DFT results

Compound & Space group & Case & Theory & Remark & Result \\
\hline
LaZnSbO & P4/nmm, No. 129 & - & r2SCAN+rVV10 & - & atomic volume 21 Å^3/atom \\
MgBeSi$_{2}$P$_{4}$ & I-4, No. 82 & - & r²SCAN & no self-trapped carrier was found & self-trapping energy for holes 0.00 eV \\
HgZn$_{2}$Te$_{3}$(010) surface & Cc, No. 9 & - & r²SCAN & on (010), next to Hg and Te & r2SCAN activation energy for H$_{2}$ dissociation from the gas phase 1.231 eV; r2SCAN dissociative adsorption energy of H$_{2}$ (adjacent fragments) 0.95 eV; transition-state (TS) energy for H$_{2}$ splitting at the r2SCAN level 1.23 eV \\
AsS$_{2}$(001) surface & C2/m, No. 12 & - & r2SCAN+rVV10 & - & χ (semilocal DFT) 4.10 eV; ionisation potential from a semi-local functional 5.25 eV \\
Sc$_{5}$O$_{2}$ & C2/c, No. 15 & - & LDA & - & atomic volume 16 Å^3/atom \\
Ce$_{3}$FeC$_{3}$ & P6$_{3}$/m, No. 176 & - & r²SCAN & - & shear elastic modulus 45 GPa; tensile modulus 117 GPa \\
Ga$_{8}$Nb$_{7}$PO$_{32}$(010) surface & Cm, No. 8 & - & r²SCAN & - & surface energy σ 1.1 J m⁻² \\
Be$_{2}$PN$_{3}$ & Cmc2$_{1}$, No. 36 & bands: hse06, direction: fastest, kelvin: 300, field: 100, length: 50 & ensemble Monte Carlo (on r2SCAN's valleys corrected by HSE06) & - & electron drift mobility in the field direction from Monte Carlo simulation 930 cm2/V·s \\